monoclinic ordered Ge0.75Si0.25O2 (C2/m, #12), +1% uniaxial strain along [001] | LAK | hole conductivity effective mass (directional harmonic mean): 1.339 m_0 | energy relative to the unstrained structure: 0.586 meV per atom | applied uniaxial stress (σ > 0 for tension): 2.806 GPa